When HoAlB4 (P6/mmm) is calculated with DFT (r2SCAN), the theoretical density is 6.52 g cm⁻³, the E_hull (compound itself excluded from the hull) is 204 meV per atom and the electronic DOS g(EF) is 0.20 per eV per atom. We ran DFT (r2SCAN) on ZrGeAs (P4/nmm, tetragonal) and found that its theoretical density is 6.98 g cm⁻³, its E_hull (compound itself excluded from the hull) is 73 meV per atom, its cohesive energy of the solid is 4.96 eV atom⁻¹ and its electronic DOS g(EF) is 0.30 per eV per atom.